First-principles data

DFT-r2SCAN run on Mg2CaCs4Br4Cl6 (Cmce, no. 64) finished: bulk modulus K = 15 GPa
r2SCAN+rVV10 run on Ir4Os2Mo2TaLi3 (P-3m1, no. 164) finished: rigidity modulus = 117 GPa, E = 305 GPa
DFT-HSE06 run on CdGa3CN5 (P3m1, no. 156) finished: theoretical direct gap Eg^dir = 2.35 eV, volumetric mass density = 5.48 g/cm3, E_compound − E_competing phases = 147 meV atom⁻¹
HSE06 with spin-orbit coupling run on BiHg2I (I-42d, no. 122) finished: Eg (HSE06+SOC) = 0.00 eV, HSE06 topological band gap = 0.00 eV
DFT-r2SCAN run on HBO2 (Cc, no. 9) (remark: without LO-TO splitting) finished: top zone-centre optical mode = 3193 cm⁻¹
r2SCAN+rVV10 run on ordered Hg0.5Zn0.5As2 (P4_1, no. 76) finished: net magnetization = 0.0 Bohr magnetons per atom
DFT-r2SCAN run on BaTa4O6 (P4/mmm) finished: bulk modulus K = 220 GPa
r2SCAN+rVV10 run on HgLiPS4 (I-4, no. 82) finished: volume = 21 Å3/atom
DFT-r2SCAN run on (11-20) Ga2AuIr8Ta9Ge7 surface (P3m1, no. 156) finished: surface energy γ = 2.5 J/m²
r2SCAN+rVV10 run on WAlB (Cmcm) finished: ΔHf = -0.3 eV per atom
DFT-HSE06 run on BeGa2O4 (Pnma), carriers: holes finished: hole mass mh along the lowest-mass direction with the HSE06 hybrid functional = 1.35 m_0, HSE06 hole effective mass along the heaviest direction = 2.09 m_0, assured DOS mass md* for holes from HSE06 = 1.47 m_0, valence band complexity factor Nv*K* from HSE06 = 0.9, assured HSE06 complexity factor for holes = 0.9, min[E_VB1(k) − E_VB2(k)] for the top two valence bands near the VBM (HSE06) = 0.14 eV
r2SCAN0 run on Hf3ScCsO8 (Cm, no. 8) finished: theoretical energy band gap = 7.1 eV
DFT-r2SCAN run on MnHg2In4Sn2 (P2/m), wavelength: 633, thickness: 10 finished: smallest principal plasma frequency ħω_p = 3.82 eV, middle principal plasma frequency normalised by the highest = 0.85, power reflection coefficient at 633 nm = 74 %, −ε1/ε2 at 633 nm = 0.87, lightness L* = 88, red–green coordinate a* = 1
DFT-HSE06 run on CdBe5Se6 (Cm) finished: ΔHf = -0.9 eV per atom
DFT-r2SCAN run on (310) SnPtO4 surface (I4_1md, no. 109) (remark: may be polar) finished: surface energy γ = 1.8 J/m²
DFT-r2SCAN run on Al2Cu2NdCa3O10 (P2_1, no. 4) finished: volumetric mass density = 4.63 g/cm3, E_compound − E_competing phases = 51 meV atom⁻¹, DOS(EF) = 0.09 per eV per atom
perturbation theory (r2SCAN) run on ordered RbGa0.5Al0.5Sn2 (P2_1, no. 4), temperature: 900, bands: hse06, carriers: electrons, doping: 19 finished: optical dielectric constant (AMSET input) = 19.6
DFT-r2SCAN run on Sc3Lu2O7 (C2/m, no. 12) finished: volume = 12 Å3/atom
r2SCAN+rVV10 run on GaBeAsTe (Pmn2_1, no. 31) finished: static dielectric constant = 11
r2SCAN+rVV10 run on Pb4SrSe5 (I4/mmm, no. 139) finished: net magnetization = 0.0 Bohr magnetons per atom
r2SCAN+rVV10 run on HgTe5 (P3_221, no. 154), temperature: 300 finished: lattice contribution to the c-axis thermal conductivity at 300 K from Boltzmann transport theory at the r2SCAN level = 0.66 W m⁻¹ K⁻¹
Meep, on r2SCAN+rVV10 run on Sn5S6 (C2/m, no. 12) finished: photomask dense-line image contrast = 93.4 %, mask-induced best-focus difference between two pitches = 11.3 nm
r2SCAN+rVV10 with independent particles and G0W0's gap run on KB3S5 (P1, no. 1), gap: G0W0, wavelength: 589, thickness: 500 finished: polarization-dependent absorption edge shift = 0.26 eV, α at λ = 589 nm = 0.00 per μm, theoretical maximum solar cell efficiency for a film 500 nm thick = 0.0 %, electronic contribution to the relative permittivity at the independent-particle level = 4.14, Abbe number Vd = 25.1
r2SCANh run on Si2P2Se (Imm2) finished: theoretical direct gap Eg^dir = 1.66 eV, volumetric mass density = 3.09 g/cm3, E_compound − E_competing phases = 27 meV atom⁻¹